Compound & System & Theory & Remark & Thermodynamic threshold (T = 0 K) [eV] \\
\hline
gas-phase dissociative ionization e⁻ + Ta(NtBu)(NMe2) → Ta(NtBu) + NMe2⁺ (rearranged) + 2 e⁻ & - & PBE0-D3(BJ)//ωB97X-D3(BJ) & not checked against measurements & 9.57 \\
the gas-phase ion-pair formation e⁻ + SbCl3(OMe2) → SbCl2(OMe2)⁺ + Cl⁻ + e⁻ & - & B2GP-PLYP-D3(BJ)//ωB97X-D3(BJ) & not checked against measurements & 6.49 \\
the gas-phase dissociative ionization e⁻ + Zr(OMe)4(NCMe) → Zr(OMe)3(NCMe)⁺ + OCH3 + 2 e⁻ & NCMe: acetonitrile & r2SCAN-D4//ωB97X-D3(BJ) & not checked against measurements & 8.55 \\
gas-phase ion-pair formation e⁻ + Sc(OEt)3 → Sc(OEt)2⁺ + OEt⁻ + e⁻ & - & r2SCAN-D4//ωB97X-D3(BJ) & not checked against measurements & 8.66 \\
gas-phase ion-pair formation e⁻ + ZnMe(NC4H8) → Zn(NC4H8)⁺ + CH3⁻ + e⁻ & ligand: pyrrolidino & CCSD(T)//ωB97X-D3(BJ) & not checked against measurements & 10.40 \\
gas-phase dissociative ionization e⁻ + V(NtBu)Br3 → V(NtBu)Br2 + Br⁺ + 2 e⁻ & - & PBE0-D3(BJ)//ωB97X-D3(BJ) & not checked against measurements; the double hybrid and the other functionals disagree & 14.58 \\
gas-phase dissociative ionization e⁻ + MnCp(CO)2(OH2) → MnCp(CO)2 + H2O⁺ + 2 e⁻ & - & r2SCAN-D4//ωB97X-D3(BJ) & not checked against measurements; the double hybrid and the other functionals disagree; a ground state's spin is unsure & 13.07 \\
the gas-phase dissociative electron attachment e⁻ + Co(CO)2(NO)(thf) → Co(CO)2(thf)⁻ (as loosely held pieces) + NO & thf: tetrahydrofuran & B2GP-PLYP-D3(BJ)//ωB97X-D3(BJ) & not checked against measurements; a ground state's spin is unsure; spin-contaminated & 1.50 \\
the gas-phase dissociative electron attachment e⁻ + WHEt5 → WEt5⁻ (rearranged) + H & - & r2SCAN-D4//ωB97X-D3(BJ) & not checked against measurements & 1.45 \\
gas-phase dissociative ionization e⁻ + PH(NEtMe)2 → P(NEtMe)2 + H⁺ + 2 e⁻ & - & CCSD(T)//ωB97X-D3(BJ) & not checked against measurements & 16.86 \\
the gas-phase dissociative ionization e⁻ + Sc(NMe2)3 → Sc(NMe2)2 + NMe2⁺ (rearranged) + 2 e⁻ & - & B2GP-PLYP-D3(BJ)//ωB97X-D3(BJ) & not checked against measurements & 9.52 \\
gas-phase dissociative electron attachment e⁻ + P(iPr)3 → P(iPr)2 + iPr⁻ & - & PBE0-D3(BJ)//ωB97X-D3(BJ) & not checked against measurements & 3.02 \\
gas-phase dissociative ionization e⁻ + MnCp(CO)(OH2) → MnCp(CO)⁺ + H2O + 2 e⁻ & - & PBE0-D3(BJ)//ωB97X-D3(BJ) & not checked against measurements; a ground state's spin is unsure & 6.44 \\
gas-phase ion-pair formation e⁻ + YCl2(NHtBu) → YCl2⁻ + NHtBu⁺ (rearranged) + e⁻ & - & B2GP-PLYP-D3(BJ)//ωB97X-D3(BJ) & not checked against measurements & 7.50 \\
gas-phase dissociative ionization e⁻ + LaH(OEt)2 → La(OEt)2 + H⁺ + 2 e⁻ & - & r2SCAN-D4//ωB97X-D3(BJ) & not checked against measurements & 16.28 \\
gas-phase ion-pair formation e⁻ + Ru(NMe2)3 → Ru(NMe2)2⁻ + NMe2⁺ (rearranged) + e⁻ & - & B2GP-PLYP-D3(BJ)//ωB97X-D3(BJ) & not checked against measurements; a ground state's spin is unsure & 8.07 \\
the gas-phase dissociative electron attachment e⁻ + Ni(OH)(hfac) → Ni(OH) + hfac⁻ & hfac: hexafluoroacetylacetonato & B2GP-PLYP-D3(BJ)//ωB97X-D3(BJ) & not checked against measurements; spin-contaminated; an electronic state is unsure & 0.78 \\
gas-phase ion-pair formation e⁻ + SbMe2(NiPr2) → SbMe(NiPr2)⁺ + CH3⁻ + e⁻ & - & B2GP-PLYP-D3(BJ)//ωB97X-D3(BJ) & not checked against measurements & 8.46 \\
gas-phase dissociative ionization e⁻ + Co(acac)(C2H4) → Co(acac) + C2H4⁺ + 2 e⁻ & acac: acetylacetonato & ωB97M-V//ωB97X-D3(BJ) & not checked against measurements & 11.82 \\
gas-phase ion-pair formation e⁻ + CrCp(NH2) → CrCp⁺ + NH2⁻ + e⁻ & - & CCSD(T)//ωB97X-D3(BJ) & not checked against measurements & 9.45 \\